WMo₃S₄Se₄ (Pmm2), neutral Mo_Se (next to 3 Mo), 24 atoms per supercell
functional: r2SCAN50
remark: doubtful
calculated largest eigenvalue gap in the neighborhood of the Fermi level: 3.150 eV
calculated gap between the highest occupied and lowest unoccupied levels: 3.150 eV
net magnetic moment of the simulation cell (spin only): 2 μ_B
max. atomic spin moment m_s: 2.930 μ_B

BaSrAs₄F₁₆ (C2/m)
functional: r2SCAN+D3(BJ)
hole effective mass (harmonic mean over directions): 4.668 m0

Zr₆TiBi₂ (P6̄2m), Hf_Zr (14-fold site), 16.7% Hf doping
functional: PBEsol+DMFT
maximum PM-phase persistent d-shell moment: 0.115 μ_B
maximum instantaneous local moment of a d shell: 1.643 μ_B

Ag₂SiS₃ (Cmc2₁), (100) surface plane, d_slab = 11.4 Å
functional: LAK
calculated E_gap: 2.48 eV

RhPt₂Zn (R3̄m), (112̄0) surface plane, d_slab = 9.6 Å
functional: HSE06 hybrid DFT
electronic density of states near the Fermi level (within about 0.2 eV): 0.442 states/eV per atom
electron spin polarization in an energy window around E_F: -25.73 %
max. atomic spin moment m_s: 1.501 μ_B

WCr₂, (101̄0)-oriented slab, film thickness ~8 Å
functional: r2SCAN meta-GGA
electronic density of states near the Fermi level (within about 0.2 eV): 1.019 states/eV per atom

Pb₄SnSe₄Te (Cm), (010) surface plane, d_slab = 6.5 Å
functional: HSE12s
CBM depth below vacuum: 3.89 eV

Cu₄Cd₂SiGeSe₄Te₄ (P1)
functional: r2SCAN meta-GGA
volume: 25.5 Å³/atom

LaCoN₃ (P1̄), (100) surface plane, d_slab = 4.0 Å
functional: SevenNet-0 (machine-learned potential)
E_surf: 0.37 J/m^2

MnFeCoNi (P3m1)
functional: BEEF-vdW
net spin moment: 0.48 μ_B/atom
experimental value: MnFeCoNi (fcc, Fm-3m): saturation moment per atom = 0.19 μB (as-cast, not at 0 K)

Ag8In3 (C2/m), (100) surface, 9.0 Å film
functional: HSE06 hybrid DFT
work function Φ: 4.02 eV

Pb₃Sn₂Se₂Te₃ (C2/m)
functional: r2SCAN meta-GGA
formation energy per atom: -0.47 eV/atom

Pd₅Au₇ (C2/m)
functional: rev-vdW-DF2
electronic density of states near the Fermi level (within about 0.4 eV): 0.721 states/eV per atom

Au₂InSn, (100)-oriented slab, ~8 Å thick ({11-20} of the parent hexagonal lattice), outermost In replaced by Ag
functional: BEEF-vdW
electronic density of states near the Fermi level (within about 0.2 eV): 0.364 states/eV per atom

LiBaP (P63/mmc)
functional: HSE06 hybrid DFT
volume: 25.4 Å³/atom

ScAlCl6 (R3)
functional: r2SCAN+D3(BJ)
calculated E_gap: 4.23 eV

MnPt₅P (P4/mmm), neutral V_Mn, 28 atoms per supercell, pure elements as reference
functional: vdW-DF2
remark: doubtful: it includes the strain energy of another functional's geometry
formation energy E_f: 0.80 eV

CoRh₃Cu₄Al₈ (Imm2)
functional: DFT-LDA
remark: doubtful: it includes the strain energy of another functional's geometry
formation energy per atom: -0.66 eV/atom

CsZnAs (P6̄m2), (112̄0) surface plane, d_slab = 10.6 Å
functional: HISS+SOC
VBM depth below vacuum: 3.75 eV

IrB (P6̄m2), (112̄0) surface plane, d_slab = 7.5 Å
functional: HSE06 hybrid DFT
electronic density of states near the Fermi level (within about 0.2 eV): 0.302 states/eV per atom

Nb₅Si₃ (Fmmm)
functional: rMS-RPBEl
electronic density of states near the Fermi level (within about 0.4 eV): 0.412 states/eV per atom

AgCrO3F (C2/m)
functional: SCAN+rVV10
calculated direct band gap: 2.003 eV

Mg₂CdHgSe₄ (P3m1), In_Cd, substituted fraction x = 1/4
functional: r2SCAN meta-GGA
substitutional energy: 0.88 eV

TiTa₈ (I4/mmm), (100) surface plane, d_slab = 9.8 Å
functional: r2SCAN+SOC
remark: doubtful: it includes the strain energy of another functional's geometry
E_surf: 2.69 J/m^2

Hf₂CuGa (Fm3̄m), (110) surface plane, d_slab = 4.6 Å
functional: SevenNet-l3i5 (machine-learned potential)
E_surf: 1.32 J/m^2

Ba2MgSn6 (P-3m1), (11-20) surface, 13.9 Å film
functional: MACE-MPA-0 (machine-learned potential)
E_surf: 0.45 J/m^2

Mg9AgIn2 (P4/mmm), neutral Ag vacancy, 48-atom cell, from the pure elements
functional: r2SCAN meta-GGA
formation energy E_f: 1.20 eV

NaCl-type SnSe, As_Sn, substituted fraction x = 1/16
functional: r2SCAN+rVV10
calculated gap between the highest occupied and lowest unoccupied levels: 0.000 eV

FeAl3Si2 (Pbcn), Ga substituting for Si, 1 in 8
functional: HSE06 hybrid DFT
substitutional energy: 0.21 eV

FeNi₂GeO₆ (R3), neutral V_Ge, 40 atoms per supercell, pure elements as reference
functional: GGA-PBEsol
remark: doubtful
formation energy E_f: 3.92 eV

Hf₂TaSe₆, neutral Ta_Hf in a sheet, 36 atoms per supercell
functional: r2SCAN+SOC
electronic density of states near the Fermi level (within about 0.4 eV): 0.335 states/eV per atom

R-phase BiFeO₃, As_O, substituted fraction x = 1/18
functional: RS-DDH
net magnetic moment of the simulation cell (spin only): 1 μ_B
max. atomic spin moment m_s: 4.008 μ_B